* Nd₁₄Cu₂P₆S₇ (space group P6₃/mmc, hexagonal): r2SCAN, for the best-conducting or the mean polarisation lowest plasmon energy for the most conductive or the average polarisation 1.86 eV
* NiCu3Ga4Al4 (space group P-43m), wavelength: 633, thickness: 10: PBEsol, for the best-conducting or the mean polarisation (remark: above a zero of ε1 at 1.95 eV that is too damped to count) lowest plasmon energy for the most conductive or the average polarisation 15.43 eV
* MgSc₄Te₄Se (space group R3m, rhombohedral): r2SCAN+rVV10, for the best-conducting or the mean polarisation (remark: above a zero of ε1 at 1.77 eV that is too damped to count) lowest plasmon energy for the most conductive or the average polarisation 16.88 eV
* Y₄PtS₂ (space group Cmcm, orthorhombic): r2SCAN, for the best-conducting or the mean polarisation (remark: above a zero of ε1 at 2.14 eV that is too damped to count) lowest plasmon energy for the most conductive or the average polarisation 13.05 eV
* Pd₂CuSn (space group P4/mmm, tetragonal): r2SCAN, for the best-conducting or the mean polarisation (remark: above a zero of ε1 at 3.59 eV that is too damped to count) lowest plasmon energy for the most conductive or the average polarisation 14.82 eV
* LiMg4Cu4Ge4 (space group P-43m), wavelength: 633, thickness: 10: PBEsol, for the best-conducting or the mean polarisation lowest plasmon energy for the most conductive or the average polarisation 1.79 eV
* HoIn (space group Pm-3m): r2SCAN, for the best-conducting or the mean polarisation (remark: above a zero of ε1 at 0.63 eV that is too damped to count) lowest plasmon energy for the most conductive or the average polarisation 12.80 eV
* Ba₅O₄ (space group I4/mmm, tetragonal): r2SCAN, for the best-conducting or the mean polarisation (remark: above a zero of ε1 at 0.95 eV that is too damped to count) lowest plasmon energy for the most conductive or the average polarisation 2.12 eV
* CaNd₃Sc₄Te₈ (space group R3m, rhombohedral): r2SCAN, for the best-conducting or the mean polarisation (remark: above a zero of ε1 at 0.28 eV that is too damped to count) lowest plasmon energy for the most conductive or the average polarisation 15.59 eV
* WMo (space group Fd-3m, cubic): r2SCAN, for the best-conducting or the mean polarisation (remark: above a zero of ε1 at 1.48 eV that is too damped to count) lowest plasmon energy for the most conductive or the average polarisation 10.90 eV
* SrY₂B₁₅H₂ (space group I4/mmm, tetragonal): r2SCAN, for the best-conducting or the mean polarisation lowest plasmon energy for the most conductive or the average polarisation 1.74 eV
* Li₁₇Mg₅Pd₇Ge₇Te₄ (space group R3m, rhombohedral): r2SCAN+rVV10, for the best-conducting or the mean polarisation (remark: above a zero of ε1 at 1.84 eV that is too damped to count) lowest plasmon energy for the most conductive or the average polarisation 14.29 eV
* Y₂BiO₂ (space group I4/mmm, tetragonal): r2SCAN, for the best-conducting or the mean polarisation lowest plasmon energy for the most conductive or the average polarisation 2.32 eV
* Na₃W₂O₇ (space group P2₁/c, monoclinic): r2SCAN+rVV10, for the best-conducting or the mean polarisation lowest plasmon energy for the most conductive or the average polarisation 1.76 eV
* Sr₈MnGe (space group P4/nmm, tetragonal), wavelength: 555, thickness: 10: r2SCAN, for the best-conducting or the mean polarisation (remark: above a zero of ε1 at 0.22 eV that is too damped to count) lowest plasmon energy for the most conductive or the average polarisation 4.22 eV
* Cu₁₂MgAl₃S₁₆ (space group I-43m, cubic): r2SCAN, for the best-conducting or the mean polarisation lowest plasmon energy for the most conductive or the average polarisation 2.09 eV
* KMo4O6 (space group P4/mbm): r2SCAN, for the best-conducting or the mean polarisation lowest plasmon energy for the most conductive or the average polarisation 0.92 eV
* double perovskite Sr₂VMoO₆: r2SCAN, for the best-conducting or the mean polarisation (remark: above a zero of ε1 at 0.37 eV that is too damped to count) lowest plasmon energy for the most conductive or the average polarisation 2.10 eV
* Ca2Pd4Sn3 (space group Cmce): r2SCAN, for the best-conducting or the mean polarisation (remark: above a zero of ε1 at 3.14 eV that is too damped to count) lowest plasmon energy for the most conductive or the average polarisation 12.44 eV
* Li3CuS8 (space group P21/c), wavelength: 633, thickness: 10: r2SCAN, for the best-conducting or the mean polarisation lowest plasmon energy for the most conductive or the average polarisation 1.84 eV
* Sr₂VWO₆ (space group P4/mmm, tetragonal): r2SCAN, for the best-conducting or the mean polarisation (remark: above a zero of ε1 at 0.93 eV that is too damped to count) lowest plasmon energy for the most conductive or the average polarisation 2.11 eV
* K₂AgAu (space group Cmcm, orthorhombic): r2SCAN+rVV10, for the best-conducting or the mean polarisation lowest plasmon energy for the most conductive or the average polarisation 3.63 eV
* Ba₂Bi₃ (space group I-43d, cubic): r2SCAN, for the best-conducting or the mean polarisation (remark: above a zero of ε1 at 0.79 eV that is too damped to count) lowest plasmon energy for the most conductive or the average polarisation 9.22 eV
* D011 NiAl₃: r2SCAN, for the best-conducting or the mean polarisation (remark: above a zero of ε1 at 1.12 eV that is too damped to count) lowest plasmon energy for the most conductive or the average polarisation 17.53 eV
* rock-salt HfN: r2SCAN, for the best-conducting or the mean polarisation lowest plasmon energy for the most conductive or the average polarisation 3.55 eV
* Li₁₀Ca₉La₆Mg₄Au₁₆Te₁₅ (space group P4/mmm, tetragonal), wavelength: 633, thickness: 10: r2SCAN, for the best-conducting or the mean polarisation (remark: above a zero of ε1 at 2.49 eV that is too damped to count) lowest plasmon energy for the most conductive or the average polarisation 10.05 eV
* MgZr₂N₃ (space group C2/m, monoclinic): r2SCAN, for the best-conducting or the mean polarisation lowest plasmon energy for the most conductive or the average polarisation 1.88 eV
* RbNi₂F₆ (space group Fd-3m, cubic): r2SCAN, for the best-conducting or the mean polarisation lowest plasmon energy for the most conductive or the average polarisation 1.49 eV
* La₇Pt₃ (space group P6₃mc, hexagonal): r2SCAN, for the best-conducting or the mean polarisation (remark: above a zero of ε1 at 3.18 eV that is too damped to count) lowest plasmon energy for the most conductive or the average polarisation 10.87 eV
* Zr3Se4 (space group Cmmm): r2SCAN+rVV10, for the best-conducting or the mean polarisation (remark: above a zero of ε1 at 2.23 eV that is too damped to count) lowest plasmon energy for the most conductive or the average polarisation 19.32 eV
* Li₂Cu₃Al (space group P6₃/mmc, hexagonal): r2SCAN, for the best-conducting or the mean polarisation lowest plasmon energy for the most conductive or the average polarisation 11.53 eV
* lithiated spinel LiTiO₂: r2SCAN, for the best-conducting or the mean polarisation (remark: above a zero of ε1 at 0.38 eV that is too damped to count) lowest plasmon energy for the most conductive or the average polarisation 2.16 eV